SevenNet-0+D3(BJ) (machine-learned potential) run on Mo₃WSe₈ (P-6m2), Sc incorporated on the Mo sublattice (ScMo) (site 2 of 2), 1 out of 9 finished: ΔE_sub = -0.84 eV
rev-vdW-DF2 run on Pt₃TiSSe₇ (Pm) finished: density of states within about 0.4 eV of the Fermi energy = 0.258 states/eV per atom
r2SCAN+rVV10 run on V₂Cl₂FBr₃, nanosheet finished: maximum local spin moment = 1.555 Bohr magnetons
PBE run on CdZnNBr (R3m), (11-20) surface, 5.2 Å film finished: calculated band gap = 0.64 eV
PBE+D3(BJ) run on CuPt-ordered Ga₂PAs finished: largest normal-mode wavenumber at the simulation cell's Brillouin-zone center = 379.7 cm-1
LDA run on PbSnPd₄Ge₂ (Cc) finished: atomic volume = 17.4 A^3/atom
LDA run on MoWO₆ (Pm), nanosheet, 1 layer thick (remark: doubtful) finished: ionization potential = 9.05 eV
r2SCAN+D3(BJ) run on Sn₂Hf₂S₃Se₅ (Cm), nanosheet, N = 2 layers finished: energy of cleavage = 0.33 J m-2
PBEsol run on L10 NiFe (P4/mmm), (110) surface, 10.5 Å film (remark: doubtful) finished: degree of spin polarisation around E_F = -60.66 %
PW91 run on MgZn3O4 (Amm2), (010) surface, 4.0 Å film finished: work function = 5.65 eV
rev-vdW-DF2 run on SnZrS₄ (P2/m), nanosheet, N = 4 layers finished: work function = 6.73 eV
HSE06@PBE run on GeSiO4 (P21/c), (001) surface, 7.0 Å film finished: calculated band gap = 4.83 eV
WC run on TiHfN₂ (P-3m1) finished: D(E_F) = 0.411 states/eV per atom, avg. Fermi velocity v_F = 4.111 10⁵ m/s
PBEsol run on CdMgICl₃, nanosheet finished: alloy formation energy referenced to the corresponding MgCdCl₄ and MgCdI₄ sheets = -1.007 meV/atom
r2SCAN run on KO3Cl, (010) film, about 8 Å thick, with Se for the outermost O finished: CBM depth below vacuum = 3.33 eV
WC run on TiHfN (Cmmm), Fe incorporated on the Ti sublattice (FeTi), 1 out of 8 (remark: doubtful: it includes the strain energy of another functional's geometry) finished: ΔE_sub = 2.19 eV